When the Na<sub>2</sub>Au (101) surface (I4/mcm) (thickness t = 6.5 Å) is calculated with r2SCAN+SOC (remark: doubtful: it includes the strain energy of another functional's geometry), the surface energy is 0.40 J/m2.
We ran PBEsol on Sr2InAl7 (C222) and found that its formation energy is -0.22 eV/atom.